Calculations on MoZn7 in Fm-3m with anisotropic Eliashberg theory in r²SCAN yield a Tc (anisotropic Eliashberg, r2SCAN) of 0.0 K.
Calculations on the lanthanum bismuth sulfide La₃BiS₆ in P2₁/m (temperature: 300) with r2SCAN yield a phonon thermal conductivity along the c axis at 300 K from r2SCAN Boltzmann transport calculations of 0.80 W m⁻¹ K⁻¹.
With G₀W₀@PBEsol, we obtain for the Fe-Cu-Al compound FeCuAl in P4/nmm an electron lifetime at 2 eV (G0W0 on PBEsol) of 4.2 fs, an electron IMFP at 2 eV from PBEsol-based G0W0 of 1.8 nm, an electron IMFP at 5 eV from PBEsol-based G0W0 of 2.0 nm, a hole lifetime at 2 eV (G0W0 on PBEsol) of 3.9 fs, a hot-hole inelastic scattering length at 2 eV by G0W0 starting from PBEsol of 0.8 nm and a majority-to-minority electron IMFP ratio λ↑/λ↓ at 2 eV from G₀W₀ with a PBEsol starting point of 8.3.
With r2SCAN, we obtain for hollandite Ir₄KO₈ in I4/m a ρ_calc of 9.80 g/cm^3, a decomposition energy (negative if stable) of 15 meV atom⁻¹, a cohesive energy of the solid of 5.01 eV atom⁻¹ and a D(EF) of 0.31 per eV per atom.